Calculated properties

With SCAN, we obtain for Br4CuGa [C2/m] (remark: doubtful: it includes the strain energy of another functional's geometry) an energy of formation of -0.74 eV per atom.